BaAuO4 [P-1]
functional: HSE06
ΔH<sub>f</sub>: -0.89 eV per atom

ordered GeS<sub>0.5</sub>Se<sub>0.5</sub>Te [Imm2, no. 44]
functional: N12
ΔH<sub>f</sub>: 0.07 eV per atom

BaCa<sub>2</sub>MgO [P4/mmm, no. 123]
functional: HSE06
ΔH<sub>f</sub>: -1.06 eV per atom

HfAg [P21/m]
functional: WC
remark: doubtful: it includes the strain energy of another functional's geometry
ΔH<sub>f</sub>: 0.05 eV per atom

Re<sub>3</sub>Ag [Cmmm, no. 65]
functional: r2SCAN
ΔH<sub>f</sub>: 0.44 eV per atom

Zr2VC2N [I4/mmm]
functional: r2SCAN
ΔH<sub>f</sub>: -1.03 eV per atom

HgGaBr<sub>4</sub> [P-1, no. 2]
functional: rVV10
ΔH<sub>f</sub>: -0.92 eV per atom

ZrRuAl2 [F-43m]
functional: r2SCAN
ΔH<sub>f</sub>: -0.58 eV per atom

Ca<sub>6</sub>Te<sub>2</sub>S<sub>3</sub>Se [C2, no. 5]
functional: r2SCAN
ΔH<sub>f</sub>: -2.21 eV per atom

YCo<sub>2</sub>NiB [P4/mmm, no. 123]
functional: RPA@r2SCAN
ΔH<sub>f</sub>: -0.30 eV per atom

La<sub>2</sub>NiCu<sub>3</sub> [Pmm2, no. 25]
functional: PBEsol
ΔH<sub>f</sub>: -0.19 eV per atom

CrRh<sub>2</sub> [P6<sub>3</sub>/mmc, no. 194]
functional: RPA@r2SCAN
remark: doubtful: it includes the strain energy of another functional's geometry
ΔH<sub>f</sub>: -0.12 eV per atom